DFT results

compound; symmetry; system; theory; remark; result
MgO; Fm-3m; S-on-O substitution (S_O), charge +1, spin 1/2, about D2h symmetry, nucleus: Mg with 5 O at 1.94 to 2.14 Å and 1 S at 2.32 Å, 2.32 Å from the atom with the most spin, mean of 4 alike; DD-PBE0 on HSE06 geometries; the isotropic part lacks core polarization; "isotropic HFCC of magnesium-25 2.02 MHz; anisotropic ²⁵Mg hyperfine coupling constant b (A∥ = a + 2b) -0.65 MHz"
amorphous In-Ga oxide (In:Ga = 1:2); -; O atom (bonded to 1 In and 2 Ga at 1.82 to 2.07 Å), defect-free, quenched sample 6; r2SCAN with semicore states; "such values missed their lab check; a learned potential made the glass"; ¹⁷O C_Q 5.08 MHz
Al(C2H5)Cl adsorbed on Al/Ru-terminated RuAl(110); -; -; rev-vdW-DF2; -; "minimum bond length from adsorbed-species aluminum to surface ruthenium 2.44 Å; shortest bond from adsorbate Al to surface Al 2.74 Å; minimum bond length from adsorbed-species chlorine to surface ruthenium 2.58 Å; Al-C bond length of the adsorbed species 2.00 Å; largest C-H bond length inside the adsorbate 1.13 Å; adsorbate C–C bond length 1.52 Å"
4H-SiC; -; vacant C site complexed with a Sc-on-Si substitution (Va_C–Sc_Si), lowest-energy configuration for each charge state; DFT-HSE06; "the spin is unsure; not checked against measurements"; "relaxation volume of the defect with charge -1, electron chemical potential at the VBM 4.7 Å³; relaxation volume in charge state -1 with the Fermi level at the conduction band minimum 4.3 Å³; dE_f/dε_∥ ((001) biaxial strain, tension positive, charge state -1, EF = E_VBM) 22 meV/%; minimum ∂E_form/∂ε over orientations, uniaxial tension along [100] with lateral relaxation, charge state -1, Fermi level at Ev -36 meV/%; max. dE_f/dε over orientations (uniaxial stress ∥ [100], tensile ε > 0, q = -1, EF = E_VBM) 99 meV/%"
C; Fd-3m; Co on C's site, charge 0, spin 1/2, about C2v symmetry, nucleus: C with 4 C at 1.53 to 1.55 Å, 3.84 Å from the atom with the most spin, mean of 4 alike; r2SCAN on HSE06 geometries; in a test radical the isotropic part was over 25% off the all-electron value; "A_iso(¹³C) 8.97 MHz; ¹³C anisotropic hyperfine parameter b (A∥ = a + 2b) 1.21 MHz"
InGaZnO4; P2/m; Li-on-Zn substitution complexed with a F-on-O substitution (Li_Zn–F_O), ordered cation arrangement, at the O site with 3 In and 1 Zn nearest neighbours, mean distance 2.12 Å, net magnetization 1 μB in charge state +1 and 0 μB in charge state 0, metastable structure in charge state +1; DD-r2SCAN; such values missed their lab check; "effective mode energy in charge state +1, one-dimensional +1/0 configuration coordinate 30 meV; reorganisation energy λ for q = 0, starting at the q = +1 equilibrium geometry 1.35 eV; Huang–Rhys factor S for relaxation in charge state 0 from the geometry of charge state +1 36; effective mode energy in charge state 0, one-dimensional +1/0 configuration coordinate 34 meV; full width at half maximum of the emission band at 0 K for electron capture at charge +1 0.55 eV"
Si–Si bond-breaking reaction in H2O solution between the NH2O⁻ anion and an edge SiH2-Si unit of the H-saturated Si10 cage representing a silicon (100) facet; -; associative attack at 1 molar etchant, with 3 more water molecules included explicitly; ωB97M-V/SMD//B3LYP-D4; this method missed its lab check; "electronic energy of the 4th TS (H is transferred) minus the sum of the electronic energies of the isolated reactants -6.4 kJ/mol; electronic energy ΔE of the product complex referenced to the free reactants -108.7 kJ/mol"
alpha-Al2O3; R-3c; Rh-on-Al substitution (Rh_Al), charge -2, spin 1, about C3 symmetry, nucleus: Rh with 6 O at 2.13 to 2.27 Å, part of the defect and with the most spin; DD-PBE0 on HSE06 geometries; "transition-metal guests' couplings missed their lab check; the orbital term is left out, and may be large"; "isotropic ¹⁰³Rh hyperfine coupling a 75.8 MHz; anisotropic ¹⁰³Rh hyperfine constant b (A∥ = a + 2b) 1.47 MHz"